Simulation summary

We ran BLYP on In2AlSb3 (P3m1, trigonal) and found that its volume is 36.6 Å³ per atom. When ordered GaTe0.25Se0.25S0.5 (P3m1, trigonal) is calculated with LDA, the energy of formation is -0.56 eV per atom. Experiment gives CuSe (klockmannite, P63/mmc) a density of 5.99 g/cm³ (natural mineral). We ran PBE+D3(BJ) on CuSe (Fm-3m, cubic) and found that its density is 7.258 g/cm³, its mean distance to the nearest neighbour is 2.536 Å, its lattice constant a is 5.071 Å and its shortest distance from Cu to another atom is 2.536 Å. When TiNbV2N4 (P3m1, trigonal) ((0001) biaxial strain, ε = -4.5%) is calculated with PET-OMat-S (machine-learned potential), the volume is 11.3 Å³ per atom. When ZrTi2NbN4 (Cmmm, orthorhombic) is calculated with PBEsol, the energy of formation is -1.72 eV per atom. When Ta2CrN3 (P-62m, hexagonal) is calculated with MACE-MPA-0 (machine-learned potential) (remark: without LO-TO splitting), the top optical phonon is 448 cm⁻¹. When KCuH2O2 (C2, monoclinic) is calculated with PBEsol+D3(BJ), the mean electron mass is 0.81 electron masses. We ran r²SCAN+D3(BJ) on Janus SnSSe ((0001) biaxial strain, ε = +2.4%) (remark: doubtful) and found that its mean electronic relative permittivity is 9.594. We ran GFN1-xTB (tight binding) on ordered In0.5Ga0.25Al0.25P (P-4m2, tetragonal) and found that its volume is 23.8 Å³ per atom. We ran PBEsol on L12 AuCu3 (Pm-3m, cubic) ((001) biaxial strain, ε = +0.8%) (remark: doubtful) and found that its mean Fermi velocity is 8.226 10⁵ m/s. We ran PBE on Ti3TaO8 (P2/m, monoclinic) and found that its mean distance from the Ta site to its 6 nearest neighbours is 2.005 Å. When ZrNbMn (Imma, orthorhombic) (+1.6% [001] uniaxial strain) is calculated with SCAN, the density of states within about 0.2 eV of the Fermi level is 0.837 states/eV per atom, the spin polarisation near the Fermi level is -8.90 % and the largest spin moment on one atom is 2.322 μB.